[DFT (r2SCAN)] a-In–Ga–Zn–O with cation ratio In:Ga:Zn = 2:1:3, In atom (with a share of the trapped electrons; neighbours O at 2.13, 2.36, 2.37 and 2.41 Å; nearest metal Zn at 3.17 Å; 2.02 Å from the defect) at an O vacancy (charge 0; the missing O was bonded to 2 In and 1 Zn; nearest metals In at 2.0 Å, Zn at 2.3 Å, In at 2.6 Å, Zn at 2.6 Å and In at 3.0 Å) (remark: such values missed their lab check, which had only other elements; a learned potential made the glass; it may ionize in a larger cell): ¹¹⁵In quadrupolar coupling constant C_Q = -233 MHz, quadrupole asymmetry parameter η = 0.33
[harmonic transition-state theory on rev-vdW-DF2] reaction Mo(CH2CHCH2)Cp(CO)2* + H* → MoCp(CO)2* + CH3CHCH2* on Mo(321) precovered with 10.8 H per nm², periodic surface cell of 1.67 square nanometres (remark: this method missed its lab check on clean surfaces' barriers; an adsorbate's ring lies on the surface, and has nearly left its metal; the barrier may be too low, as DFT didn't follow the whole path; may be too fast, as any rise to the separated fragments isn't counted): log10 of the forward rate constant in site⁻¹ s⁻¹ at 200 °C and unit coverages = 2.8, log10 of the forward rate constant in site⁻¹ s⁻¹ at 300 °C and unit coverages = 4.8, log10 of the forward rate constant in site⁻¹ s⁻¹ at 400 °C and unit coverages = 6.2
[PBEsol ΔSCF on r2SCAN+rVV10 geometries] hydroxylated anatase TiO2(001), with 4.7 terminal OH per nm², Ti atom (in C3H9O3Ti; bonded to 3 O, and to 2 O of the surface) of the adsorbed product of the step O-H* + Ti(OMe)4 → O-Ti(OMe)3* + MeOH, coverage 0.78 per nm² (remark: its lab check passed, but had no case like this; the real surface's full reconstruction is left out; the product may have lower forms; less sure for a transition metal in a compound): Ti 2p3/2 binding energy shift relative to the substrate peak = -0.37 eV
[r2SCAN on HSE06 geometries] 4H-SiC (space group P63mc), Cl on C's site next to interstitial N, 4H polytype, charge -1, spin 1/2, on the hexagonal site of C, about Cs symmetry, nucleus: C with 4 Si at 1.86 to 1.90 Å, 2.91 Å from the atom with the most spin, mean of 2 alike: Voronoi atomic spin population ρ = 0.028 electrons